Computed values

Formula	Symmetry	Functional	Volume [Å³/atom]
Al$_4$HfSc$_3$	Pmma	r2SCAN	19.1
Al$_9$Sr$_2$Ba	R$\bar{3}$m	r2SCAN	22.6
BiAg$_4$Mg$_5$	P4/mmm	r2SCAN	19.8
Ga$_3$Rh$_2$Ru	P$\bar{3}$m1	r2SCAN	13.5